Q: What does DFT (PBEsol) give for lead cadmium telluride (Pb6CdTe7) (I4/mmm)?
A: The lattice constant a is 4.529 angstrom and the unit-cell parameter c is 44.47 angstrom.

Task: estimate the DFT (PBEsol) result for magnesium ruthenium cobalt carbide (MgRuCo2C) (P4/mmm).
Answer: lattice constant a 3.773 angstrom, unit-cell parameter c 3.976 angstrom, density ρ 7.490 g/cc, mean nearest-neighbor separation 2.063 angstrom and average distance from Mg to its 12 nearest neighbors 2.716 angstrom

Q: What does hybrid DFT (HSE06) give for K2CdSnS4 (C2)?
A: The lattice constant a is 9.595 angstrom, the b is 9.203 angstrom, the unit-cell parameter c is 7.147 angstrom, the density ρ is 3.096 g/cc, the mean nearest-neighbor separation is 2.607 angstrom and the lattice angle β of the conventional cell is 131.9 °.
As measured, K2CdSnS4 (monoclinic) has a density of 3.209 g/cm³ (X-ray density).

Q: What does DFT (r2SCAN) give for Ti2RuAu intermetallic (P4/mmm)?
A: The lattice constant a is 3.051 angstrom and the unit-cell parameter c is 6.760 angstrom.

Q: What does DFT (r2SCAN) give for lanthanum nickel germanide (LaNi4Ge2) (I4/mcm)?
A: The lattice constant a is 7.421 angstrom, the unit-cell parameter c is 7.442 angstrom, the density ρ is 8.410 g/cc, the mean nearest-neighbor separation is 2.482 angstrom and the separation of the closest pair of atoms is 2.384 angstrom.

Q: What does DFT (r2SCAN) give for Cu2ZnSiS2Te2 (Fmm2)?
A: The lattice constant a is 7.857 angstrom, the b is 8.048 angstrom, the unit-cell parameter c is 11.15 angstrom, the density ρ is 5.085 g/cc, the mean nearest-neighbor separation is 2.332 angstrom and the average distance from Si to its 4 nearest neighbors is 2.347 angstrom.

Q: What does DFT (r2SCAN) give for a Nb_Zr center (7-fold site) in Zr5Sn4 intermetallic (P6_3/mcm) (1 in every 20 substituted)?
A: The lattice constant a is 8.792 angstrom, the unit-cell parameter c is 5.958 angstrom, the ⟨d⟩ from the doped site to its 7 NNs is 2.960 angstrom and the relative variation of the volume per atom is -0.709 %.

Task: estimate the DFT (r2SCAN) result for a Sr_Na center in sodium hafnium nitride (NaHf2N3) (P-3m1) (1 in every 4 substituted).
Answer: lattice constant a 3.242 angstrom, unit-cell parameter c 8.439 angstrom, ⟨d⟩ from the doped site to its 6 NNs 2.584 angstrom and relative variation of the volume per atom 1.712 %

Q: What does DFT (PBEsol) give for a Ti_Ta center in M-gadolinium tantalate (1 in every 4 substituted)?
A: The lattice constant a is 6.961 angstrom, the b is 10.97 angstrom, the unit-cell parameter c is 5.037 angstrom, the ⟨d⟩ from the doped site to its 4 NNs is 1.874 angstrom and the relative variation of the volume per atom is -1.007 %.

Q: What does DFT (r2SCAN) give for Sn substituting for Sb in Sr3Pd4Bi2Sb2 (P-3m1) (25% Sn)?
A: The lattice constant a is 4.766 angstrom, the unit-cell parameter c is 14.52 angstrom, the ⟨d⟩ from the doped site to its 10 NNs is 3.221 angstrom and the relative variation of the volume per atom is 0.970 %.

Task: estimate the DFT (PBEsol) result for As substituting for S in UOS (P4/nmm) (1 in 8).
Answer: lattice constant a 3.744 angstrom, unit-cell parameter c 6.650 angstrom, ⟨d⟩ from the doped site to its 13 NNs 3.042 angstrom and relative variation of the volume per atom 0.624 %

Q: What does DFT (r2SCAN) give for LaAg2Zn intermetallic (R-3m)?
A: The lattice constant a is 4.620 angstrom, the unit-cell parameter c is 14.69 angstrom, the density ρ is 7.707 g/cc, the mean nearest-neighbor separation is 2.833 angstrom and the separation of the closest pair of atoms is 2.745 angstrom.

Task: estimate the DFT (r2SCAN) result for Cu substituting for Ca in Sr4CaO5 (I4/m) (1 in 4).
Answer: lattice constant a 7.965 angstrom, unit-cell parameter c 5.144 angstrom, ⟨d⟩ from the doped site to its 6 NNs 2.405 angstrom and relative variation of the volume per atom -1.139 %

Q: What does DFT (r2SCAN) give for a Te_Sb center in Ga2Al2P3Sb (Amm2) (1 in every 4 substituted)?
A: The lattice constant a is 3.964 angstrom, the b is 8.060 angstrom, the unit-cell parameter c is 11.23 angstrom, the ⟨d⟩ from the doped site to its 4 NNs is 2.657 angstrom and the relative variation of the volume per atom is 0.104 %.

Task: estimate the r2SCAN+D3(BJ) result for In substituting for Mo (next to 6 S) in TiMoS3Te (P3m1) (1 in 6).
Answer: lattice constant a 3.387 angstrom, unit-cell parameter c 24.98 angstrom, ⟨d⟩ from the doped site to its 6 NNs 2.656 angstrom and relative variation of the volume per atom 2.589 %

Task: estimate the DFT (r2SCAN) result for Pt substituting for Cu in Ca3Cu2 (P4/mbm) (1 in 12).
Answer: lattice constant a 7.717 angstrom, unit-cell parameter c 4.368 angstrom, mean distance between the dopant and the closest atom 2.571 angstrom and relative variation of the volume per atom -0.556 %

Q: What does DFT (r2SCAN) give for Pd2Sn3 intermetallic (P6_3/mmc)?
A: The lattice constant a is 4.351 angstrom, the unit-cell parameter c is 13.13 angstrom, the density ρ is 8.781 g/cc, the mean nearest-neighbor separation is 2.732 angstrom and the separation of the closest pair of atoms is 2.699 angstrom.

Q: What does DFT (r2SCAN) give for an In_Al center (site 3 of 5) in titanium trialuminide (I4/mmm) (8.33% In doping)?
A: The lattice constant a is 3.891 angstrom, the unit-cell parameter c is 33.95 angstrom, the ⟨d⟩ from the doped site to its 12 NNs is 2.904 angstrom and the relative variation of the volume per atom is 3.005 %.

Task: estimate the DFT (r2SCAN) result for YZnAsO (R-3m).
Answer: lattice constant a 3.950 angstrom and unit-cell parameter c 30.89 angstrom

Task: estimate the DFT (r2SCAN) result for Ag2Zn3Ga2 intermetallic (C2/m).
Answer: lattice constant a 8.593 angstrom, b 3.843 angstrom, unit-cell parameter c 6.833 angstrom, density ρ 8.122 g/cc, mean nearest-neighbor separation 2.665 angstrom and lattice angle β of the conventional cell 92.44 °

Task: estimate the DFT (r2SCAN) result for a Cd_Ag center in cesium silver phosphide (Cs3Ag3P2) (R-3m) (1 in every 12 substituted).
Answer: lattice constant a 6.406 angstrom, unit-cell parameter c 21.73 angstrom, ⟨d⟩ from the doped site to its 2 NNs 2.460 angstrom and relative variation of the volume per atom 0.189 %

Task: estimate the DFT (r2SCAN) result for Ti4CuNi intermetallic (P4/mmm).
Answer: lattice constant a 2.960 angstrom, unit-cell parameter c 10.17 angstrom, density ρ 5.849 g/cc, mean nearest-neighbor separation 2.644 angstrom and average distance from Cu to its 8 nearest neighbors 2.690 angstrom

Q: What does DFT (r2SCAN) give for calcium bismuth zirconium oxide (CaBi2ZrO6) (R3)?
A: The lattice constant a is 5.932 angstrom and the unit-cell parameter c is 14.88 angstrom.

Task: estimate the DFT (PBEsol) result for barium vanadium tin fluoride (BaVSnF6) (P1).
Answer: lattice constant a 4.959 angstrom, b 5.468 angstrom and unit-cell parameter c 5.617 angstrom

Q: What does DFT (r2SCAN) give for a Li_Sn center in tin(IV) sulfide (I4_1/amd) (1 in every 8 substituted)?
A: The lattice constant a is 7.299 angstrom, the unit-cell parameter c is 10.65 angstrom, the ⟨d⟩ from the doped site to its 6 NNs is 2.658 angstrom and the relative variation of the volume per atom is -0.257 %.

Q: What does DFT (PBEsol) give for Zr substituting for In in GdInO3 (P63cm) (1 in 6)?
A: The lattice constant a is 6.345 angstrom, the unit-cell parameter c is 12.34 angstrom, the ⟨d⟩ from the doped site to its 5 NNs is 2.040 angstrom and the relative variation of the volume per atom is 0.677 %.

Task: estimate the DFT (r2SCAN) result for an In_Si center in copper zinc silicon selenide (Pmn2_1) (1 in every 4 substituted).
Answer: lattice constant a 7.780 angstrom, b 6.832 angstrom, unit-cell parameter c 6.505 angstrom, ⟨d⟩ from the doped site to its 4 NNs 2.571 angstrom and relative variation of the volume per atom 2.291 %

Task: estimate the DFT (r2SCAN) result for MnAu6Ag2 (C2/m).
Answer: lattice constant a 9.230 angstrom, b 4.048 angstrom, unit-cell parameter c 8.761 angstrom, density ρ 15.55 g/cc, mean nearest-neighbor separation 2.865 angstrom and lattice angle β of the conventional cell 108.7 °

Q: What does DFT (r2SCAN) give for a Hf_Pt center in tetragonal diplatinum silicide (1 in every 16 substituted)?
A: The lattice constant a is 3.999 angstrom, the unit-cell parameter c is 5.922 angstrom, the ⟨d⟩ from the doped site to its 10 NNs is 2.763 angstrom and the relative variation of the volume per atom is 2.196 %.

Task: estimate the DFT (r2SCAN) result for a Rh_Ge center in Cu2ZnGeTe4 (I-42m) (1 in every 5 substituted).
Answer: lattice constant a 6.009 angstrom, unit-cell parameter c 11.95 angstrom, ⟨d⟩ from the doped site to its 4 NNs 2.555 angstrom and relative variation of the volume per atom -1.036 %

Task: estimate the DFT (r2SCAN) result for MgYScAl intermetallic (F-43m).
Answer: lattice constant a 7.148 angstrom, density ρ 3.367 g/cc, mean nearest-neighbor separation 3.095 angstrom and separation of the closest pair of atoms 3.095 angstrom

Q: What does DFT (r2SCAN) give for Au2Pd3Sn2 intermetallic (C2/m)?
A: The lattice constant a is 9.107 angstrom, the b is 4.090 angstrom, the unit-cell parameter c is 6.658 angstrom, the density ρ is 12.89 g/cc, the mean nearest-neighbor separation is 2.772 angstrom and the lattice angle β of the conventional cell is 99.06 °.